According to PET-OMat-S+D3(BJ) (machine-learned potential), the (11-20) facet of CsLaTe2 (No. 166) (7.0 Å slab) has a surface energy of 0.55 J/m².
According to revTPSS, Rb2NaMnH6 (No. 164) (remark: doubtful) has a hole mass (harmonic mean over directions) of 8.289 m_e.
At the r2SCAN+rVV10 level, Al substituting for Ga in FeNiGa2 (P4/mmm) (1 in 16) shows a density of states within about 0.4 eV of the Fermi level of 0.448 states/eV per atom.
At the PBEsol level, the (100) surface of ZrNb2N (P4/nmm) (9.8 Å film) shows a surface energy of 2.55 J/m².
According to HISS, the (110) surface of Au7Ag2In2 (C2/m) (18.6 Å film) has a calculated band gap of 0.00 eV.
According to BEEF-vdW, a neutral Bi vacancy in FeBiO4 (I41md) (36-atom cell, from the pure elements) (remark: doubtful: it includes the strain energy of another functional's geometry) has a formation energy of 2.80 eV.
At the MACE-MPA-0 (machine-learned potential) level, La2Au4Zn2AlGa (C222) shows a bulk modulus of 80 GPa.
At the r2SCAN+D4 level, the (100) surface of InAlS2 (I4/mcm) (7.8 Å film) shows an electron affinity of 4.95 eV.
According to TASK, a cobalt dopant on a palladium site in RaPdO3 (No. 186) (1 in every 6 substituted) has a net spin moment of the cell of 4.991 μB and a largest spin moment on one atom of 3.160 μB.
According to LDA, the (11-20) facet of TiRhGe (No. 194) (8.6 Å slab) (remark: doubtful: it includes the strain energy of another functional's geometry) has a surface energy of 2.08 J/m².
At the HSE06 level, a neutral vacancy on the platinum sublattice (4-fold site) in La2Pt3AgGe4 (No. 115) (pure-element reservoirs, 30-atom supercell) (remark: doubtful: it includes the strain energy of another functional's geometry) shows a formation energy of 2.13 eV.
At the HSE06 level, HgZn2Te3 (No. 9) shows a calculated band gap of 1.32 eV.
At the r²SCAN level, the (110) facet of TiWCr2N2 (No. 99) (8.3 Å slab) shows a mean distance to the nearest neighbour of 2.001 Å, a distance between the film's outermost nuclei of 6.740 Å and a shortest distance between two atoms of 1.934 Å.
At the HSE06 level, the (010) facet of La4AuBr5 (No. 12) (8.1 Å slab) shows a work function of 2.88 eV.
At the MS0 level, Ca substituting for Pt (site 2 of 2) in D024 TiPt3 (P63/mmc) (1 in 24) shows a density of states within about 0.4 eV of the Fermi level of 0.500 states/eV per atom.
At the HISS+SOC level, a freestanding sheet of ordered HfS1.5Se0.5 (No. 6) (4L) (remark: doubtful) shows an ionization potential of 6.90 eV.
At the HSE06 level, MgYAg6 (C2/m) shows a formation energy of -0.19 eV per atom.
At the r²SCAN level, neutral scandium on the iridium site (site 1 of 3) in Sr2ScIr4Ge3 (No. 115) (pure-element reservoirs, 30-atom supercell) shows a formation energy of 0.49 eV.
At the HSE12s level, the (100) surface of Sn5Se5S (C2/m) (18.3 Å film) shows a density of states within about 0.2 eV of the Fermi level of 0.306 states/eV per atom.
At the PBEsol level, a gallium dopant on a boron site in Pt3B (No. 17) (1 in every 8 substituted) shows a density of states within about 0.4 eV of the Fermi level of 0.499 states/eV per atom.
According to LDA, YNbO4 (I41/amd) has a hole mass (harmonic mean over directions) of 1.477 m_e.
At the SCAN+rVV10 level, Sn3Si4C3 (No. 1) shows a density of states within about 0.4 eV of the Fermi level of 0.187 states/eV per atom.
According to r²SCAN, Y2Ni3AlSi4 (No. 115) has a lattice constant a of 3.910 Å and a lattice constant c of 9.969 Å.
At the rVV10 level, a freestanding sheet of InSnSe3 (No. 162) (1L nanosheet) shows a formation energy of -0.25 eV per atom.
According to HSE06, Cd substituting for Na in Cs2NaLiTe2 (P-4m2) (1 in 4) has a calculated widest gap near the Fermi level of 2.276 eV and a calculated gap between filled and empty levels of 0.000 eV.
According to PET-OMat-S (machine-learned potential), Pd6Ag2B (Fm-3m) has a longitudinal speed of sound in a polycrystal of 4.378 km/s, a transverse speed of sound in a polycrystal of 2.090 km/s and an elastic Debye temperature of 283.4 K.
At the HSE06 level, a silicon dopant on a gallium site in GaAl5P4As2 (No. 156) (1 in every 4 substituted) shows a calculated widest gap near the Fermi level of 1.874 eV and a calculated gap between filled and empty levels of 0.000 eV.
According to PBEsol, a (110)-oriented film of MgY2Au (≈8 Å thick, Au → Hg substitution at the outermost Au sites) has a density of states within about 0.2 eV of the Fermi level of 1.355 states/eV per atom.
According to r²SCAN, a gold dopant on a palladium site in CsCl-type PdIn (1 in every 16 substituted) has a substitution energy of 0.97 eV.
At the PBEsol level, neutral phosphorus on the antimony site (next to 4 Ga) in ordered Ga0.75Al0.25P0.5Sb0.5 (No. 6) (32-atom host supercell) shows a calculated gap between filled and empty levels of 0.021 eV.
According to r²SCAN, ScIn3Si4O14 (R-3m) has a calculated band gap of 3.15 eV.
At the LDA level, LaNi2SbN (No. 63) shows a density of states within about 0.4 eV of the Fermi level of 0.701 states/eV per atom.